Task: estimate the r²SCAN result for InGaZnO4 (R3m) with Tl on 6.25% of the Zn sites (7.7×10²⁰ cm⁻³) (crystal with Ga and Zn in separate layers, periodic array of neutral dopants, at the undoped r2SCAN lattice, no spin-orbit coupling) (remark: not checked against measurements; the Fermi level is uncertain).
Answer: E_F relative to the CB edge 0.870 eV

Task: estimate the GGA-PBEsol result for Pca2₁ HfO2 with 12.5% Gd on cation sites, compensated by vacancies on 3.12% of O sites ((111) thin film, +2% epitaxial strain, one Hf28Gd4O62 SQS supercell, lowest unconstrained path found for ferroelectric switching of 32 f.u.) (remark: not checked against measurements).
Answer: ferroelectric switching energy barrier 29.2 meV per formula unit

Task: estimate the transition-state theory with Eckart tunneling on PW6B95-D3(BJ)//ωB97X-D3(BJ) result for the gas-phase ligand-exchange reaction Ta(CH3O)5 + SiH2Cl2 → Ta(CH3O)4Cl + SiH2ClOCH3 (remark: not checked against measurements; overstated, as the saddle lies below the reactants).
Answer: log10(k_∞/cm³ molecule⁻¹ s⁻¹) at 100 °C -11.7, log10(k_∞/cm³ molecule⁻¹ s⁻¹) at 200 °C -12.7, log10(k_∞/cm³ molecule⁻¹ s⁻¹) at 300 °C -13.3 and log10(k_∞/cm³ molecule⁻¹ s⁻¹) at 400 °C -13.7

Q: What does r²SCAN give for In interstitial migration in zircon-type ZrSiO4 (path: the lowest for long-range travel along one line, charge +3) (remark: a rival form or path lies close; not checked against measurements)?
A: The ΔV_m (> 0 if the migration barrier rises under compression) is 0.0 Å^3, the strain derivative of the migration barrier for biaxial strain in the (001) plane (tensile positive) is -238 meV/% and the strain coefficient of the migration energy under uniaxial tension along [100] is -114 meV/%.

Q: What does a mean-field microkinetic model on r2SCAN+rVV10//rev-vdW-DF2 (worse than guessing on published processes) give for thermal atomic layer deposition of Rh on Rh(111) using [RhCl(CO)2]2, O2 and CH3OH, pulsed in that order (doses: 10 Pa for 2 s then 100 Pa for 10 s then 100 Pa for 10 s, with 5 s purges) (remark: this model missed its lab check; the model has no sink for the precursor's carbon, so any that stays limits growth; the slab's lower magnetic state isn't used; unlimited, CVD-like growth from an endless supply of gas)?
A: The net growth per cycle (GPC) of Rh at 400 °C is 18 atoms/nm².

Q: What does r2SCAN-D4/SMD//B3LYP-D4 give for HF2⁻-mediated Si–O bond scission in aqueous SiF3-OTi(OH)3 (a molecular model of titanium silicate) (3 extra explicit H2O, [etchant] = 1 M, associative pathway) (remark: this method missed its lab check; the metal has fewer neighbors than in many solids, so may react far more easily than its film; the metal may hold too few waters; forms with a further bridge, which can be much lower, were left out)?
A: The Gibbs energy of activation at 25 °C taken as the largest increase from the reactants or any preceding minimum is 50.9 kJ mol⁻¹ and the log10 of the Eyring rate constant per bond (s⁻¹) at 25 °C and 1 M etchant is 3.9.

Task: estimate the optB86b-vdW result for a bilayer of GaSe-type Ga2SSe (Se-Ga-Ga-S from the bottom) on SnS2 sliding from AbC AccA to AbC BaaB stacking (sites lettered from the bottom, anions in capitals, strained to a common lattice) (remark: not checked against measurements; sensitive to the choice of valence shells).
Answer: interlayer binding energy (in AbC AccA stacking) 19.75 meV/Å², ΔE_slide out of AbC AccA stacking 19.52 meV per unit cell, ΔE/A for sliding out of AbC AccA stacking 1.667 meV Å⁻², ΔE_slide out of AbC BaaB stacking 10.97 meV per unit cell and maximum interlayer shear stress for sliding out of AbC AccA stacking 359 MPa

Q: What does r2SCAN+rVV10 give for the band of the O-H stretch of weakly hydrogen-bonded OH bonded to Si (2 modes per cell) at the reacting site after the step O-H* + HfCl4 → O-HfCl3* + HCl on hydroxylated (101) face of α-cristobalite SiO2 with 4.9 OH nm⁻² present as single silanols (simulation cell of 1.6 nm²) (remark: not checked against measurements; the product may have lower forms)?
A: The surface-normal component of the infrared intensity per cell is 82 km/mol.

Task: estimate the LAK on r2SCAN geometries result for a Ga atom (bonded to 4 O; 3.03 Å from the defect) at an O vacancy (charge 0; the missing O was bonded to 2 In and 1 Ga; nearest metals In at 1.6 Å, Ga at 1.8 Å, In at 2.7 Å, Ga at 3.0 Å and Ga at 3.3 Å) in amorphous InGaO_x (In/Ga = 1/2) (remark: such values missed their lab check; a learned potential made the glass).
Answer: ⁷¹Ga quadrupolar coupling constant C_Q 24.2 MHz

Task: estimate the RPBE//rev-vdW-DF2 result for the loss of one F atom from adsorbed RuF5 to the Al/Ru-terminated RuAl(110) surface, leaving RuF4* and F* (remark: it probably has a faster way to split; further bonds break past the saddle).
Answer: barrier height from the adsorbed reactant to the transition state 0.04 eV and E_TS − E(gas-phase reactant) -3.78 eV

Q: What does r2SCAN+rVV10 on rev-vdW-DF2 geometries give for an ordered monolayer of the carboxylic acid C9H18O2 (R-COOH → RCOO* + ½ H2, R = octyl) on bare Pd(111) surface (5.09 × 10¹⁴ molecules/cm², 1 per cell) (remark: not checked against measurements; r2SCAN+rVV10's magnetism here may be an artefact)?
A: The ΔE_rxn per molecule (vs uncoated surface + gas, negative if favourable) is -1.00 eV and the WF of the uncoated surface is 5.34 eV.

Q: What does rev-vdW-DF2//r2SCAN+rVV10 give for the ligand transfer Cl* + CH3COOH → CH3COO* + HCl, which hands CH3COO to a top Mg atom (originally bonded to 5 Cl) on MgCl2(10-14) (1.56 nm² cell) (remark: r2SCAN+rVV10 missed its lab check on barriers)?
A: The E_a from the adsorbed state is 0.77 eV, the energy of the transition state relative to the isolated reactants is -0.27 eV, the backward barrier from the adsorbed product state is 0.01 eV and the max_(i<j) (E_j − E_i) along the reaction path, including desorption is 1.06 eV.

Task: estimate the r2SCAN molecular dynamics result for the recoil ejection of F from the surface of initially clean Mo(110) with 7.2 F atoms added per nm² (T = 0 K, cell area A = 0.84 nm², E_recoil = 5.733 eV, outward and ⊥ surface, outermost F bound to 3 substrate Mo atoms, single trajectory) (remark: may be off, as the trajectory didn't conserve energy well; the fragment may still share charge with the slab where its flight was stopped).
Answer: peak retarding force on the recoiling fluorine atom 2.66 eV/Å, F height change z − z_0 at the peak restoring force 0.80 angstrom, exit angle relative to the surface normal as the fluorine breaks free 5 °, lateral kinetic energy of the F atom as it clears the surface 0.01 eV, E_kin of the slab at the instant the ejected F clears the surface 0.11 eV and displacement of the most displaced slab atom as the fluorine atom clears the surface 0.09 angstrom

Task: estimate the r2SCAN+rVV10 result for trisilylamine adsorbed on hydroxylated monoclinic HfO2(001), with 7.6 bridging OH per nm² (adsorbed without dissociation, 0.95/nm²).
Answer: energy cost of deforming the surface to its adsorbed geometry 0.93 eV, molecular deformation energy on adsorption 2.82 eV, interaction energy of the deformed adsorbate and surface -4.76 eV and E_c^nl contribution to E_ads -0.52 eV

Task: estimate the ωB97M-V//ωB97X-D3(BJ) result for gaseous Co(C2Me2) (name: (2-butyne)cobalt) (remark: not checked against measurements; a ground state's spin is unsure).
Answer: ionization energy (adiabatic) 5.57 eV

Task: estimate the binary-encounter-Bethe (BEB) theory on G0W0 levels//ωB97X-D3(BJ) result for gaseous LaCl3(SMe2) (name: trichloro(dimethyl sulfide)lanthanum) (remark: not checked against measurements).
Answer: Maxwellian electron-impact ionization rate coefficient at T_e = 2 eV 6.7e-16 m³/s, Maxwellian electron-impact ionization rate coefficient at T_e = 3 eV 5.8e-15 m³/s, Maxwellian electron-impact ionization rate coefficient at T_e = 5 eV 3.8e-14 m³/s and Maxwellian electron-impact ionization rate coefficient at T_e = 10 eV 1.9e-13 m³/s

Task: estimate the LAK on r2SCAN geometries result for an O atom (bonded to 3 Ga; 3.21 Å from the defect) at interstitial H (charge +1; as a hydroxyl; nearest metals Zn at 2.5 Å, Ga at 2.5 Å, Ga at 2.5 Å, Ga at 2.6 Å and Zn at 2.8 Å) in amorphous GaZnO_x (Ga/Zn = 1/1) (remark: such values missed their lab check; a learned potential made the glass; includes a lasting rearrangement of the glass).
Answer: C_Q(¹⁷O) 5.40 MHz

Q: What does rev-vdW-DF2 give for SiH3CH3* → CH3* + SiH3* on hex. MoSi2(10-11) (Si-term.)?
A: The C–Si distance in the transition state, breaking bond is 2.15 angstrom, the magnitude of the imaginary frequency at the transition state in the rigid-slab approximation is 359 cm-1, the transition-state net Bader charge of the adsorbate is -0.12 e and the zero-point energy correction to the forward activation energy is -0.05 eV.

Q: What does RPBE//rev-vdW-DF2 give for AlClI2(ads) on NiAl(100) with Al termination (remark: the same calculation in rev-vdW-DF2 missed its lab check; some starts fell apart, so it may be short-lived)?
A: The adsorption energy E_ads (negative = bound) is -2.05 eV and the ΔE_form (ref. Al(s), HCl(g), HI(g), H2(g)) is -4.79 eV.

Task: estimate the r2SCAN with HSE06 band edges result for vanadium (V, which isn't a vacancy) on Ge's site in alpha-quartz GeO2 (space group P3121) (with the pure elements as reservoirs) (remark: not checked against measurements).
Answer: formation energy for E_F in the middle of the band gap -2.90 eV and q minimizing the formation energy E_f(q) at E_F = E_g/2 above the VBM 1 e

Task: estimate the GGA-PBEsol result for wz-ZnS with a cation-site Ca concentration of 33.3% (0 GPa, Zn32Ca16S48 quasirandom supercell, single configuration, one polar domain) (remark: not checked against measurements).
Answer: elastic stiffness constant C11 37 GPa, elastic stiffness constant C12 13 GPa, elastic stiffness constant C13 11 GPa, elastic stiffness constant C33 49 GPa and elastic stiffness constant C44 14 GPa

Q: What does HSE give for Si dangling bond with three Si back-bonds in the presence of added O, near the nitrided SiO2/Si(001) interface (1.4 Å from interface 1 on the Si side) (remark: one site in one model; a lower structure may be missing; the passivant also bonds to other atoms; the defect moves or rebonds away from this site; this method missed its lab check)?
A: The ε(+1/0) − E_VBM, Si is 0.33 eV and the ε(0/-1) − E_VBM, Si is 0.57 eV.

Q: What does PBEsol (partly with r2SCAN force constants) + T-matrix and Boltzmann transport give for a C atom occupying an O lattice site in corundum-type Ga2O3 (1 × 10²⁰ cm⁻³ defects in the -1 charge state, 1 unpaired electron each, at 300 K in the relaxation time approximation, excluding scattering by free carriers) (remark: the same calculation in r2SCAN missed its lab check on dopants that give free carriers; the defect's scattering is probably a little low; leaves out scattering by the defect's spin or reorientation; the change in the bonds probably reaches beyond the atoms calculated)?
A: The cut-off frequency below which phonon modes account for 50% of the lattice heat conduction is 2.4 THz and the phonon mean free path Λ corresponding to a normalized cumulative thermal conductivity of 50% is 64 nm.

Q: What does r2SCAN+rVV10//rev-vdW-DF2 give for the reaction chd* → cyclo[CH2CHCHCHCHCH]* + H* on Ru(0001) precovered with 1.9 (Cp) per nm² (1.59 nm² cell, chd: 1,3-cyclohexadiene) (remark: the same calculation in rev-vdW-DF2 missed its lab check on clean surfaces' barriers; any barrier to entering the layer is left out)?
A: The E_TS − E(gas-phase reactant) is -2.31 eV.

Q: What does PBEsol on rescaled r2SCAN geometries give for I bound to the Si vacancy in TiSi2 (space group Cmcm) (lowest-energy Si site) (remark: not checked against measurements; the lowest interstitial has a host atom off its site, which may take a high barrier to reach; the small cell strains the interstitial, raising its energy; includes the vacancy's move to another kind of site)?
A: The log10 of the vacancy concentration per host atom required to trap 50% of the I at 100 °C is -75.4, the log10 of the vacancy concentration per host atom required to trap 50% of the I at 400 °C is -41.8 and the log10 of the vacancy concentration per host atom required to trap 50% of the I at 800 °C is -26.2.

Task: estimate the r2SCAN+rVV10 on rev-vdW-DF2 geometries result for an ordered monolayer of the carboxylic acid C8H8O2 (R-COOH → RCOO* + H*, R = benzyl, H* on a surface anion) on bare α-Al2O3(0001) (remark: this kind of calculation missed its lab check; at one density or more, includes a rearrangement of the surface).
Answer: surface coverage that minimizes the energy per molecule (out of 2.56, 3.41 and 5.11) 2.56 molecules/nm²

Task: estimate the rev-vdW-DF2 result for the reaction SiH3Cl* → SiH3* + Cl* on Si-terminated MnP-type RhSi(011) (axes b < a < c) precovered with 8.8 Cl per nm² (A = 1.58 nm²) (remark: this method missed its lab check on clean surfaces' barriers; it binds differently on the clean surface; the clean surface's value is doubtful).
Answer: coverage-induced shift of the transition-state energy from its clean-surface value, both relative to the gas phase 1.83 eV

Task: estimate the optB88-vdW//rev-vdW-DF2 result for the reaction Al(CH3)Cl* → Al(CH3)* + Cl* on Ni(111) (remark: the same calculation in rev-vdW-DF2 missed its lab check; the saddle is mainly another motion than the bond's breaking).
Answer: barrier height from the adsorbed reactant to the transition state 0.10 eV

Q: What does DD-PBE0 on HSE06 geometries give for a N atom occupying an O lattice site paired with a N atom occupying an O lattice site in baddeleyite (ZrO2) (charge +3, spin 1/2, on the O site with 3 Zr at a mean 2.09 Å and the O site with 3 Zr at a mean 2.09 Å, about C1 symmetry, nucleus: O with 4 Zr at 2.13 to 2.33 Å, 2.83 Å from the atom with the most spin)?
A: The a_iso(¹⁷O) is -2.31 MHz, the electron–nuclear dipolar coupling constant T for ¹⁷O (A∥ = A_iso + 2T) is -2.35 MHz, the ¹⁷O nuclear quadrupole coupling e²Qq/h is 0.85 MHz and the atomic spin population (Voronoi partitioning) is 0.016 electrons.

Q: What does RPBE ΔSCF on r2SCAN+rVV10 geometries give for a Cl atom (bonded to W, and to Si of the surface; one of 2 alike) of intact adsorbed WOCl4 on bare CoSi2(111), ending in a Si-Co-Si trilayer (coverage 0.91 per nm²) (remark: not checked against measurements; partly dissociated, with a bond stretched by over 18%; at best metastable, as a reacted form is lower)?
A: The Cl 2p3/2 binding energy shift relative to Cl bonded to W in gas-phase WOCl4 (work function of the adsorbate-free surface added) is -2.11 eV.

Q: What does HSE give for a vacancy of Se next to interstitial H in 2H-WSe2 (space group P63/mmc) (2H polytype, at the measured lattice, charge 0, Cs symmetry)?
A: The mean H–W distance (defect H to 2 W neighbours) is 1.905 angstrom.

Q: What does HISS give for a Si dangling bond (Si_3≡Si•) with added Br near the HfO2/Si(001) interface (0.6 Å inside the Si from interface 1, where its top (001) surface meets HfO2) (remark: one site in one model; the site was built around H, so may be tight; a lower structure may be missing; not checked against measurements)?
A: The Br binding energy at fixed charge state q = 0 (free-atom reference, positive = bound) is 2.23 eV, the bromine binding energy referenced to the free atom for a Fermi level in the middle of the silicon band gap (positive when bound) is 2.23 eV and the bromine binding energy referenced to the free atom for a Fermi level at the silicon conduction band edge (positive when bound) is 2.01 eV.